La2Pt4NiGa3 in C222, Pb substituting for Ga (5-fold site), 1 in 9 by HSE12 -> electronic density of states near the Fermi level (within about 0.4 eV) 0.355 states/eV per atom
monoclinic S8Sn3Ta in P2/m, selenium substitutional on sulfur (SeS) (site 1 of 4), substituted fraction x = 1/16 by AM05 -> electronic density of states near the Fermi level (within about 0.4 eV) 0.173 states/eV per atom
orthorhombic F7KTi2 in Cmmm, neutral titanium self-interstitial (Ti_i), supercell of 30 atoms by r2SCAN (remark: doubtful: the cell may not be fully relaxed) -> electronic density of states near the Fermi level (within about 0.4 eV) 0.238 states/eV per atom, electron spin polarization in an energy window around E_F 89.65 %, maximum spin magnetic moment on a single atom 1.422 μB
rhombohedral ordered Si0.5Ge0.125Sn0.375 in R3, neutral tin antisite on the germanium site (SnGe), supercell of 32 atoms by SCAN -> electronic density of states near the Fermi level (within about 0.4 eV) 0.241 states/eV per atom
rhombohedral Ba4La3Te8Y in R-3m by PBEsol -> electronic density of states near the Fermi level (within about 0.4 eV) 0.511 states/eV per atom
tetragonal Fe2NbV in P4/mmm, neutral vanadium-site vacancy (v_V), supercell of 32 atoms by r2SCAN (remark: doubtful) -> electronic density of states near the Fermi level (within about 0.4 eV) 0.845 states/eV per atom, electron spin polarization in an energy window around E_F 10.69 %, M_tot per cell 21.7 μB, maximum spin magnetic moment on a single atom 2.583 μB
cubic InTe in Fm-3m, zinc substitutional on indium (ZnIn), substituted fraction x = 1/16 by LDA -> electronic density of states near the Fermi level (within about 0.4 eV) 0.419 states/eV per atom
α-Ti in P6_3/mmc, substitutional strontium (SrTi), with 2.08% strontium by optPBE-vdW -> electronic density of states near the Fermi level (within about 0.4 eV) 1.333 states/eV per atom
tetragonal ordered RhIn0.2Al0.8 in P4/mmm, thallium substitutional on aluminum (TlAl) (site 1 of 2), substituted fraction x = 1/16 by OFR2 -> electronic density of states near the Fermi level (within about 0.4 eV) 0.279 states/eV per atom
tetragonal Nb5Se4 in I4/m by OFR2 -> electronic density of states near the Fermi level (within about 0.4 eV) 0.538 states/eV per atom
orthorhombic CoRb2S2 in Ibam, phosphorus substitutional on sulfur (PS), with 25% phosphorus by optB88-vdW (remark: not the ground state) -> electronic density of states near the Fermi level (within about 0.4 eV) 0.559 states/eV per atom, electron spin polarization in an energy window around E_F -4.09 %, M_tot per cell 2.956 μB, maximum spin magnetic moment on a single atom 1.028 μB
hexagonal C2PSbTi4 in P-6m2 by HSE06 -> electronic density of states near the Fermi level (within about 0.4 eV) 0.385 states/eV per atom
tetragonal Hf5Te4 in I4/m, platinum substitutional on hafnium (PtHf) (12-fold site), with 6.67% platinum by HSE06 -> electronic density of states near the Fermi level (within about 0.4 eV) 0.435 states/eV per atom
rhombohedral AgPt2Sn4 in R-3m, neutral platinum antisite on the tin site (PtSn) (6-fold site), supercell of 28 atoms by HSE06 -> electronic density of states near the Fermi level (within about 0.4 eV) 0.299 states/eV per atom
hexagonal Mo3NbS4Se4 in P-6m2, antimony substitutional on molybdenum (SbMo) (next to 3 S and 3 Se), with 8.33% antimony by vdW-DF2 -> electronic density of states near the Fermi level (within about 0.4 eV) 0.341 states/eV per atom
triclinic CuI3 in P-1, neutral iodine-site vacancy (VI) (site 3 of 3), supercell of 32 atoms by LDA -> electronic density of states near the Fermi level (within about 0.4 eV) 0.709 states/eV per atom
ScRh2PtB in P2/m, Ag substituting for Pt, 1 in 6 by PBEsol -> electronic density of states near the Fermi level (within about 0.4 eV) 0.308 states/eV per atom
Ca2MgNi2 in P4/mbm, neutral Ni vacancy, 30-atom cell by SCAN+rVV10 -> electronic density of states near the Fermi level (within about 0.4 eV) 0.619 states/eV per atom
tetragonal Ca2PdSrY in P4/mmm, neutral calcium-site vacancy (VCa) (site 2 of 2), supercell of 30 atoms by r2SCAN -> electronic density of states near the Fermi level (within about 0.4 eV) 0.897 states/eV per atom
hexagonal Pt2ScZn3 in P6/mmm, neutral zinc antisite on the platinum site (ZnPt), supercell of 36 atoms by PBEsol -> electronic density of states near the Fermi level (within about 0.4 eV) 0.486 states/eV per atom
trigonal AuCu7Sn8 in P-3m1 by r2SCAN+D3(BJ)-ATM+SOC -> electronic density of states near the Fermi level (within about 0.4 eV) 0.314 states/eV per atom
tetragonal CoRhSi2Sr2 in P-4m2, neutral cobalt-site vacancy (VCo), supercell of 24 atoms by vdW-DF -> electronic density of states near the Fermi level (within about 0.4 eV) 0.640 states/eV per atom
cubic AlCo2Ge in Fm-3m by PBEsol -> electronic density of states near the Fermi level (within about 0.4 eV) 0.497 states/eV per atom, electron spin polarization in an energy window around E_F 16.70 %, maximum spin magnetic moment on a single atom 0.629 μB
tetragonal AgAs2BaCu in P4/nmm by r2SCAN+SOC -> electronic density of states near the Fermi level (within about 0.4 eV) 0.381 states/eV per atom
rhombohedral CrHf2Mo3 in R-3m, copper substitutional on chromium (CuCr), substituted fraction x = 1/4 by vdW-DF2 -> electronic density of states near the Fermi level (within about 0.4 eV) 0.799 states/eV per atom
cubic NiRuSc2 in Fm-3m by LAK -> electronic density of states near the Fermi level (within about 0.4 eV) 0.402 states/eV per atom
tetragonal In9Mg2Sr in P4/mmm, lithium substitutional on magnesium (LiMg), substituted fraction x = 1/8 by r2SCAN -> electronic density of states near the Fermi level (within about 0.4 eV) 0.395 states/eV per atom
cubic Cr2VW in Fm-3m by PBEsol -> electronic density of states near the Fermi level (within about 0.4 eV) 0.592 states/eV per atom
cubic InNb15 in Pm-3m by r2SCAN -> electronic density of states near the Fermi level (within about 0.4 eV) 1.072 states/eV per atom
IrPtSi in F-43m by PBEsol -> electronic density of states near the Fermi level (within about 0.4 eV) 0.292 states/eV per atom
hexagonal Hf4N3Si in P6_3/mmc, neutral helium in an interstitial position (He_i), supercell of 64 atoms by PBEsol -> electronic density of states near the Fermi level (within about 0.4 eV) 0.350 states/eV per atom
PtTeSe4 in C2/m by r2SCAN+D3(BJ) -> electronic density of states near the Fermi level (within about 0.4 eV) 0.351 states/eV per atom